Formula & Case & Theory & Remark & Isotropic H-1 hyperfine coupling constant of the atom with the largest spin density, charge state 0 [MHz] \\
\hline
interstitial H near the pseudomorphic Al$_{0.5}$Ga$_{0.5}$N/GaN(0001) interface & site in GaN, distance to interface 1 = 2.7 Å, GaN(0001) of Ga polarity next to Al$_{0.5}$Ga$_{0.5}$N, q = +1: bound to 1 N, q = -1: bound to 3 Ga & HSE06 & one site in one model; this method missed its lab check & 1199.1 \\